First-principles data

tetragonal ZrNi2B2(112) surface (I4/mmm), spin polarization neglected
functional: DFT-r2SCAN
vacuum work function: 4.44 eV

monoclinic Zr8O2N3(100) surface (C2/m)
functional: DFT-r2SCAN
vacuum work function: 4.29 eV

tetragonal ScZr2Sb(001) surface (I-4)
functional: r²SCAN+rVV10
vacuum work function: 3.60 eV

orthorhombic ThSi(210) surface (Pnma)
functional: DFT-r2SCAN
vacuum work function: 3.31 eV

Fe2GeSi (P4/mmm), (102) surface, no spin
functional: DFT-r2SCAN
vacuum work function: 4.82 eV

Ti2NbC2 (C2/c), (10-1) surface
functional: DFT-r2SCAN
vacuum work function: 3.84 eV

hexagonal Tc3Fe2Si3(10-10) surface (P6_3/mcm)
functional: DFT-r2SCAN
vacuum work function: 4.82 eV

tetragonal LaPt2Al2(001) surface (I4/mmm)
functional: DFT-r2SCAN
vacuum work function: 2.22 eV

rhombohedral PdAg6(10-11) surface (R-3m)
functional: DFT-r2SCAN
vacuum work function: 4.20 eV

orthorhombic MoPt2Si3(120) surface (Pmc2_1)
functional: DFT-r2SCAN
vacuum work function: 4.68 eV

PbSn3 (P-4m2), (111) surface
functional: r²SCAN+rVV10
vacuum work function: 4.21 eV

ThCu2Ge2 (I4/mmm), (116) surface
functional: DFT-PBEsol
vacuum work function: 3.93 eV

tetragonal Dy3Ni2B2N3(110) surface (I4/mmm), spin polarization neglected
functional: DFT-r2SCAN
vacuum work function: 2.94 eV

orthorhombic Ti3TaN2(011) surface (Cmcm)
functional: DFT-r2SCAN
vacuum work function: 4.26 eV

TiNb2C2 (R-3m), (01-18) surface
functional: DFT-r2SCAN
vacuum work function: 3.71 eV

L21 Ni2ZrGa(311) surface, spin polarization neglected
functional: DFT-r2SCAN
vacuum work function: 4.20 eV